Simulation summary

Ru(0001) with O adatoms occupying 25% of the hcp hollow sites in a (2×2) array, reaction [C4H9S]* + HfCl4 → Cl* + [C4H9S]HfCl3* at a full inhibitor layer of butanethiol (bound by BuSH → C4H9S* + ½ H2; 5.7 per nm²), less one molecule per cell,, 1.76 nm² cell by r²SCAN+rVV10 (remark: the reference layer relaxed to a lower form) => r‡(Hf–S) for the reacting atoms 3.19 Å, r‡(Hf–Cl) for the reacting atoms 4.12 Å, r‡(Cl–Ru) for the reacting atoms 3.53 Å
clean NiAl(110), reaction [C4H9S]* + HfCl4 → Cl* + [C4H9S]HfCl3 at a full inhibitor layer of butanethiol (bound by BuSH → C4H9S* + ½ H2; 6.5 per nm²), 0.92 nm² cell by r²SCAN+rVV10 (remark: an inhibitor lifts off the surface, over an unknown barrier; an unconfirmed saddle) => r‡(Hf–S) for the reacting atoms 2.37 Å, r‡(Hf–Cl) for the reacting atoms 4.00 Å, r‡(Cl–Al) for the reacting atoms 5.84 Å